First-principles data

Al2Cu2Ti [I4/mmm] was studied in r2SCAN+rVV10, where its density of states within about 0.2 eV of the Fermi level equals 0.333 states/eV per atom, its spin polarisation near the Fermi level equals 20.61 % and its largest spin moment on one atom equals 0.708 μB.
Within BEEF-vdW, Ti2As [P-62m] is found to have a volume of 16.1 Å³/atom.
Within LDA, BaMg2AuAg [Fmm2] is found to have a volume of 24.1 Å³/atom.
monoclinic zirconium molybdate [C2/c] (uniaxial [010] strain of -1.6%) was studied in PBEsol, where its static dielectric constant equals 14.0.
ordered PbS0.4Se0.6 [I4/mmm] was studied in rev-vdW-DF2, where its formation energy equals -0.65 eV/atom.
Within SCAN, ordered In0.5Al0.5N [R-3m] (at 2.5 GPa) is found to have a volume of 10.3 Å³/atom.
Within HSE12s, AuCrZr2 [Fm-3m] (using the Zr2MoAu cell parameters) is found to have a magnetic moment of 0.68 μB/atom.
Within r2SCAN, ordered In0.5Al0.5Au [P4/mmm] is found to have a volume of 18.3 Å³/atom.
Sc2TiN2 [R-3m] was studied in r2SCAN, where its density of states within about 0.2 eV of the Fermi level equals 0.440 states/eV per atom, its Drude plasma energy (in the basal plane) equals 2.757 eV, its resistivity times mean free path, ρλ (mean over directions) equals 28.31 10⁻¹⁶ Ω m², its resistivity times mean free path, ρλ (in the basal plane) equals 21.44 10⁻¹⁶ Ω m² and its resistivity times mean free path, ρλ (along c) equals 78.80 10⁻¹⁶ Ω m².
Within vdW-DF3-opt1, GaO [Imm2] (+1% uniaxial strain along [010]) is found to have a volume of 15.3 Å³/atom.
TaMoW2 [Fm-3m] was studied in HSE06, where its computed band gap equals 0.00 eV.
Within rVV10, MoZrSe3Te [P3m1] ((0001) plane strained biaxially by -0.5%) is found to have a density of states within about 0.2 eV of the Fermi level of 0.468 states/eV per atom, an energy relative to the unstrained cell of 0.582 meV/atom and a mean in-plane stress, positive in tension of -0.560 GPa.